DFT results

## YOBr/PtSe2 vdW heterojunction
r²SCAN+rVV10 with HSE06 band edges results
remark: this method failed a lab check: barrier for holes
hole barrier from the lower sheet into the upper: 2.21 eV

## MoS2 on WSSe
r²SCAN+rVV10 with HSE06 band edges results
remark: this method failed a lab check: barrier for holes
hole barrier from the lower sheet into the upper: 0.979 eV

## BiOI/MoS2 vdW heterojunction
r²SCAN+rVV10 with HSE06 band edges results
remark: this method failed a lab check: barrier for holes
hole barrier from the lower sheet into the upper: 0.552 eV

## SnS/Sb2Te3 vdW heterojunction
r²SCAN+rVV10 with HSE06 band edges results
remark: this method failed a lab check: barrier for holes
hole barrier from the lower sheet into the upper: 0.00260 eV

## SrFI/phosphorene vdW heterojunction
r²SCAN+rVV10 with HSE06 band edges results
remark: this method failed a lab check: barrier for holes
hole barrier from the lower sheet into the upper: 1.83 eV

## LaOBr/GeI2 vdW heterojunction
r²SCAN+rVV10 with HSE06 band edges results
remark: this method failed a lab check: barrier for holes
hole barrier from the lower sheet into the upper: 1.66 eV

## WTe2/WS2 vdW heterojunction
r²SCAN+rVV10 with HSE06 band edges results
remark: this method failed a lab check: barrier for holes
hole barrier from the lower sheet into the upper: -1.09 eV

## CaI2/PbI2 vdW heterojunction
r²SCAN+rVV10 with HSE06 band edges results
remark: this method failed a lab check: barrier for holes
hole barrier from the lower sheet into the upper: 0.291 eV